First-principles data

- tetragonal MnRbSe2 (No. 119), (100) slab, film thickness 7.9 Å: DFT-PBEsol mean distance to the nearest neighbour 2.634 Å, distance between the film's outermost nuclei 7.187 Å, shortest distance between two atoms 2.266 Å
- rhombohedral Bi2AuRb2Cs3 (No. 166), (10-10) slab, film thickness 5.5 Å: DFT-r2SCAN mean distance to the nearest neighbour 3.293 Å, distance between the film's outermost nuclei 7.075 Å, shortest distance between two atoms 2.711 Å